Q: What does HSE06 give for an H-containing Si vacancy near the interface of HfSiO<sub>4</sub> on (001) Si (3.1 Å inside the Si from interface 1, where its top (001) surface meets HfSiO<sub>4</sub>) (remark: one site in one model; includes a wider rearrangement of the stack; the defect moves or rebonds away from this site; not checked against measurements)?
A: The passivation reaction energy (negative if exothermic) exchanging atoms with H2 molecules (Fermi level at mid-gap of Si) is 0.38 eV.

Task: estimate the DD-r2SCAN result for a defect pair of a P atom occupying a Si lattice site and a Si monovacancy in zinc-blende SiGe (space group F-43m, cubic) (ordered alloy, total magnetic moment 2 μB for q = -1 and 1 μB for q = -2) (remark: the same atoms are lower as another defect; the spin is unsure; such values missed their lab check).
Answer: vertical emission energy if radiative (electron capture at charge -1) 0.10 eV, vertical photoionization energy (electron release from charge -2) 0.44 eV, vertical emission energy if radiative (hole capture at charge -2) 0.66 eV and vertical photoionization energy (hole release from charge -1) 1.00 eV

Q: What does HSE06 give for Au on Si's site next to interstitial Mn in diamond cubic Si (space group Fd-3m) (in its lowest form at each charge)?
A: The change in formation energy at a hydrostatic volume change of -1.5% (charge 0) is 115 meV, the change in formation energy at a hydrostatic volume change of +1.5% (charge 0) is -113 meV, the change in formation energy at -2% biaxial strain in the (001) plane in the most favourable orientation (charge 0) is 98 meV, the change in formation energy at +2% biaxial strain in the (001) plane in the most favourable orientation (charge 0) is -309 meV, the change in formation energy at -1% strain under uniaxial stress along [110] in the most favourable orientation (charge 0) is -23 meV and the change in formation energy at +1% strain under uniaxial stress along [110] in the most favourable orientation (charge 0) is -75 meV.

Q: What does PBEsol on r2SCAN geometries give for one impact of a neutral 25 eV Br atom on β-phase Si<sub>3</sub>N<sub>4</sub>(0001), clean and reconstructed (incident along the normal, aimed at a point 0.1 Å from the highest Si atom, on a line that passes 0.10 Å from Si 0.6 Å below the top and 1.66 Å from N at the top, slab at 0 K, at the moment of the greatest force on the projectile) (remark: not checked against measurements; one trajectory, not a mean)?
A: The potential energy (relative to the slab at rest and the projectile far away) is 9.11 eV.

Task: estimate the RPBE result for a Si dangling bond back-bonded to three Si atoms near the HfO<sub>2</sub>/Si(001) interface (0.7 Å into the Si from interface 2, the lower (001) face of Si against HfO2, total charge 0, reaction: Si• + HF → Si-F + H) (remark: one path at one site in one model; the released atom ends up bonded, not free; the reactants have a lower arrangement; a carrier stays in the bands, so the reacting atoms have another charge; not checked against measurements).
Answer: reaction energy (final less initial state) -0.80 eV

Q: What does LAK on r2SCAN geometries give for an H atom (neighbours Ga at 1.54 Å (which has 3 O); nearest O at 2.73 and 2.85 Å) at interstitial H (charge -1; as H on metal; nearest metals Ga at 1.5 Å, Ga at 2.6 Å, Ga at 2.8 Å, Ga at 3.4 Å and Zn at 3.4 Å) in amorphous In-Ga-Zn-O (In:Ga:Zn = 1:2:1) (remark: such values missed their lab check, which had only other elements; a learned potential made the glass; usually not the lowest form at this charge; includes a lasting rearrangement of the glass)?
A: The quadrupole coupling C_Q of ²H is 0.086 MHz and the field-gradient asymmetry η is 0.03.

Task: estimate the r2SCAN+rVV10 result for the reaction Fe* + 3 F* + 3 SiCl4(g) → Fe vacancy + FeCl3(g) + 3 SiFCl3(g) at a top Fe atom (originally bonded to 5 F) on FeF<sub>3</sub>(01-12) at its fivefold site (1.33 nm^2 surface supercell) (remark: this method missed its lab check on which materials etch).
Answer: overall reaction energy per atom removed 2.28 eV

Q: What does r2SCAN give for a defect pair of a Mg atom occupying a Sc lattice site and a Zr atom occupying a Sc lattice site in C-type scandium(III) oxide (minimum-energy configuration at every charge state) (remark: the pair may not be bound; one charge would lose its carrier to a band; not checked against measurements)?
A: The transition level above valence band (0/-2) is 4.58 eV, the pressure coefficient of the transition level's height above the valence band (0/-2) is 17 meV/GPa and the pressure coefficient of the transition level's depth below the conduction band (0/-2) is -8 meV/GPa.

Q: What does PBE0-D3(BJ)/SMD//B3LYP-D4 give for the aqueous cleavage of the Si-C bond of SiF3-CH2Si(OH)3 (a cluster model of SiC or SiCO) by F⁻ (3 further explicit waters, etchant at 1 mol/L, associative path) (remark: this method missed its lab check; the change with temperature is unreliable)?
A: The log10 of the Eyring rate per bond in s⁻¹ (80 °C, 1 mol/L of etchant) is -4.6.

Task: estimate the HSE06 at r2SCAN's lattice result for a defect pair of a Si atom occupying a Zr lattice site and a Zr monovacancy in monoclinic zirconium oxide (space group P2<sub>1</sub>/c, monoclinic) (defect charge -4, C1 point symmetry).
Answer: mean distance from Si to 2 O neighbours (for the defect's Si) 1.580 Å

Task: estimate the r2SCAN+rVV10 result for the removal of one surface atom as RhCl3(g) on Rh(100) surface carrying 13.9 adsorbed chlorine atoms per nm², with no termination before adsorption (1.15 nm^2 surface supercell) (remark: not checked against measurements; a rebuilt layer, which a real surface needn't reach; an upper bound; its electronic state is in doubt; r2SCAN+rVV10's magnetism here may be an artefact).
Answer: removal energy (at the easiest site found, with any ligands taken from the surface) 3.34 eV

Task: estimate the ωB97M-V//r2SCAN+rVV10 result for the reaction Hf* + F* + Si(CH3)3(OCH3)(g) → Hf(OCH3)* + SiF(CH3)3(g) at a top Hf atom (originally bonded to 6 F; already out on the surface, 6.3 Å from its lattice site) on fluorine-terminated m-HfO<sub>2</sub>(-111) with a F surface density of 18.3 nm⁻² (with surface reconstruction, 1.31 nm² surface cell) (remark: not checked against measurements; includes a rearrangement of the surface; the surface has many rebuilt forms, and lower ones may exist; the surface is metastable, as it has a lower form).
Answer: reaction energy of the ligand's uptake -0.46 eV